Calculated properties

r²SCAN predicts that TaTiN₂ in Imm2 (on the lattice of TaVN2) has a density of states within about 0.2 eV of the Fermi energy of 0.619 states/eV per atom and an avg. Fermi velocity v_F of 2.706 10⁵ m/s.

LDA gives Co₂NiSi₆ in P-3m1 a density of states within about 0.2 eV of the Fermi energy of 0.224 states/eV per atom.

SCAN gives W₂Ti₂Si₃Ge in Pmm2 (-2% biaxial strain in the (010) plane) a density of states within about 0.2 eV of the Fermi energy of 0.319 states/eV per atom.

WC predicts that GaAs in P63/mmc has a density of states within about 0.2 eV of the Fermi energy of 0.447 states/eV per atom and an avg. Fermi velocity v_F of 8.575 10⁵ m/s.

GGA-PBEsol gives L12 Ni3Ge in Pm-3m (at 8 GPa) (remark: doubtful) a density of states within about 0.2 eV of the Fermi energy of 0.457 states/eV per atom.

PW91 gives B2 NiAl (-1% uniaxial strain along [111]) a density of states within about 0.2 eV of the Fermi energy of 0.419 states/eV per atom, an avg. Fermi velocity v_F of 7.011 10⁵ m/s, an E_strain of 1.116 meV atom⁻¹ and a uniaxial stress σ (positive in tension) of -2.954 GPa.

GGA-PBEsol gives CuInV2O6 in P4/mmm a density of states within about 0.2 eV of the Fermi energy of 0.400 states/eV per atom and a near-E_F spin polarization of -1.55 %.

TPSS gives Ge₃C in P3m1 a density of states within about 0.2 eV of the Fermi energy of 0.274 states/eV per atom.